Computed values

DFT (LDA) predicts that a freestanding sheet of TiZrSeS3O2 (remark: doubtful: it includes the strain energy of another functional's geometry) has an energy of mixing from ZrTiSeS5 and ZrTiSeO5 as such sheets of 169.1 meV/atom.